Within r²SCAN, NV3Zn3(211) surface (space group Fd-3m, No. 227) is found to have a surface formation energy of 2.0 J/m^2.
The (001) surface of HfGeSe (space group P4/nmm) was studied in r²SCAN+rVV10, where its surface formation energy equals 0.5 J/m^2.
Within LDA, titanium aluminium carbide 312(20-21) surface (space group P63/mmc, No. 194) is found to have a surface formation energy of 2.5 J/m^2.
hexagonal Ni3Sn(11-20) surface (no spin) was studied in r²SCAN, where its surface formation energy equals 1.7 J/m^2.
dibismuth tetroxide(20-1) surface (space group C2/c, No. 15) was studied in r²SCAN, where its surface formation energy equals 0.9 J/m^2.
Within r²SCAN, CuOSeY(102) surface (space group P4/nmm, No. 129) is found to have a surface formation energy of 0.7 J/m^2.
AlNZr2(21-30) surface (space group P63/mmc, No. 194) was studied in GGA-PBEsol, where its surface formation energy equals 2.0 J/m^2.
Within r²SCAN, As2K2Si(010) surface (space group Ibam, No. 72) is found to have a surface formation energy of 0.2 J/m^2.
Within r²SCAN, the (012) surface of Zr15RuO32 (space group P1) (remark: may be polar) is found to have a surface formation energy of 1.3 J/m^2.
Within r²SCAN, CsNaS(001) surface (space group P4/nmm, No. 129) is found to have a surface formation energy of 0.1 J/m^2.
Pd5Ta(100) surface (space group C2/m, No. 12) was studied in r²SCAN, where its surface formation energy equals 1.8 J/m^2.
The (11-1) surface of Ti5TaC3 (space group C2/m) was studied in r²SCAN, where its surface formation energy equals 3.0 J/m^2.